DFT results

compound  case  method  average bond length of Ca [Å]
wurtzite GaN with 33.3% Ca and 16.7% Nb on the cation sublattice  stress-free, one quasi-random Ga24Ca16Nb8N48 cell  r2SCAN+rVV10  2.300